At the RPBE//rev-vdW-DF2 level, the reaction O2* → 2 O* on Rh(111) precovered with 6.0 P per nm² (1.01 nm² cell) (remark: no saddle, as the path falls straight to the products; a reactant or product has no intact minimum) shows a maximum energy along the proposed path relative to the separately adsorbed products of 3.82 eV and an energy of the highest point on the proposed path relative to the gas-phase reactant of -0.65 eV.

According to r2SCAN+rVV10//rev-vdW-DF2, the reaction Al(CH3)3* → Al(CH3)2* + CH3* on Al-terminated γ-TiAl(110) precovered with 3.7 CH3CH(CH3)O per nm² (1.37 nm² surface supercell) (remark: the same calculation in rev-vdW-DF2 missed its lab check on clean surfaces' barriers; the layer rearranges into a higher form than its reference, and a lower one may exist; the search may have missed a lower arrangement of the layer; the barrier may be far too high, as the top wasn't joined to the reactant; no saddle, as the path falls straight to the products; the slab's lower magnetic state isn't used) has a maximum energy along the proposed path relative to the separately adsorbed products of 1.46 eV and an energy of the highest point on the proposed path relative to the gas-phase reactant of -0.05 eV.

At the rev-vdW-DF2 level, the conversion of surface-bound SiH4 to surface-bound SiH3 and one H adatom on Mo(110) with acac preadsorbed at an areal density of 1.7 nm⁻² (1.75 nm² cell, acac: acetylacetonate) (remark: this method missed its lab check on clean surfaces' barriers; an adsorbed state may be short-lived; the search may have missed a lower arrangement of the layer; no saddle, as the path falls straight to the products; the top lies below the separated reactants or products) shows a maximum energy along the proposed path relative to the separately adsorbed products of 0.58 eV.

At the r2SCAN+rVV10//rev-vdW-DF2 level, RuCl4* → RuCl3* + Cl* on Ru/Si-terminated CsCl-type RuSi(110) with 14.4 Si/nm² preadsorbed (0.97 nm² surface supercell) (remark: the same calculation in rev-vdW-DF2 missed its lab check on clean surfaces' barriers; the surface itself rearranges; the layer rearranges into a higher form than its reference, and a lower one may exist; an adsorbed state may be short-lived; no saddle was found on the path; may be bound too weakly, as this method favours another spin; further bonds break past the saddle) shows a maximum energy along the proposed path relative to the separately adsorbed products of 4.57 eV.

According to rev-vdW-DF2, the surface reaction SiCl4_ad → SiCl3_ad + Cl_ad on Si-terminated Mo3Si(110) in the presence of 14.8 coadsorbed F per nm² (1.35 nm² surface supercell) (remark: this method missed its lab check on clean surfaces' barriers; the surface itself rearranges; the layer rearranges into a higher form than its reference, and a lower one may exist; the layer has a lower arrangement that the search missed; the barrier may be too high, as the path starts above the reactants' lowest state; may include a further rebuilding of the surface; no saddle was found on the path) has a maximum energy along the proposed path relative to the separately adsorbed products of 2.16 eV.